DFT results

Formula, Space group, System, Method, Remark, Highest zone-center phonon frequency [cm⁻¹]
ordered Mg0.6Hg0.4Se, "R3m, rhombohedral", -, SevenNet-l3i5 (machine-learned potential), without LO-TO splitting, 288
BiTi2Nb2Sb, "I4mm, tetragonal", -, PET-MAD-S 1.6 (machine-learned potential), without LO-TO splitting, 282
NbAl5, R32, -, DFT-PBEsol, without LO-TO splitting, 380
SnIr2Cr, "Fm-3m, cubic", -, DFT-PBEsol, without LO-TO splitting, 213
SrAg4Ge3, P4/mmm, -, DFT-HSE06, without LO-TO splitting, 225
Zr2Se3, "R-3, rhombohedral", -, PET-MAD-S 1.6 (machine-learned potential), without LO-TO splitting, 250
SnInPd3Ni, "P3m1, trigonal", -, MACE-MPA-0 (machine-learned potential), without LO-TO splitting, 178
Ta2WVC4, "R-3m, rhombohedral", -, MACE-MPA-0 (machine-learned potential), without LO-TO splitting, 636
NiFePt2, "Imm2, orthorhombic", -, SevenNet-0 (machine-learned potential), without LO-TO splitting, 208
BiRh2AsS2, "P21, monoclinic", -, DFT-PBEsol, without LO-TO splitting, 365
ordered Ti2Zn0.5Cd0.5, "Pmmn, orthorhombic", -, MACE-MPA-0 (machine-learned potential), without LO-TO splitting, 266
Ga2CoHf, "Cmcm, orthorhombic", -, PET-OMat-S (machine-learned potential), without LO-TO splitting, 252
IrCoLa, "Imma, orthorhombic", at 20 GPa, DFT-PBEsol, without LO-TO splitting, 289
ordered Ge0.5Si0.5O2, "I41md, tetragonal", +1.5% biaxial strain in the (001) plane, DFT-PBEsol, without LO-TO splitting, 851
GaNi5As, "P4/mmm, tetragonal", -, DFT-PBEsol, without LO-TO splitting, 315
Nb2VW, P4/mmm, -, MACE-MPA-0 (machine-learned potential), without LO-TO splitting, 231
NiFeNb, "Pma2, orthorhombic", -, DFT-PBEsol, without LO-TO splitting, 372
La2CI2, "P-3m1, trigonal", -, rev-vdW-DF2, without LO-TO splitting, 409
Au2NiSn, P4/mmm, -, DFT-HSE06, without LO-TO splitting, 175
ZnPbTe2, "R3m, rhombohedral", -, DFT (LDA), without LO-TO splitting, 210
Cu3CeB2, "P6/mmm, hexagonal", -, PET-OMat-S (machine-learned potential), without LO-TO splitting, 472
Al2InAg3Se6, "I-4, tetragonal", -, PET-MAD-S 1.6 (machine-learned potential), without LO-TO splitting, 364
NiCu3Se2S2, "Cmm2, orthorhombic", -, PET-OMat-S (machine-learned potential), without LO-TO splitting, 304
C15 ZrCo2, Fd-3m, +1% biaxial strain in the (001) plane, MACE-MPA-0 (machine-learned potential), without LO-TO splitting, 274